First-principles data

WC run on Ni4Mn3Al [Im-3m] (remark: doubtful: it includes the strain energy of another functional's geometry) finished: NiAl–NiMn mixing energy (Pm-3m endmembers as reference) = -3.558 meV/atom